Compound & Space group & Method & Remark & Formation energy from the elements [eV per atom] \\
\hline
CuY$_3$Mg$_3$Si$_2$ & P$\bar{6}$2m, #189 & OFR2 & doubtful: it includes the strain energy of another functional's geometry & -0.55 \\
KAgMgSeS & P-1 & PET-MAD-S 1.6 (machine-learned potential) & - & -1.12 \\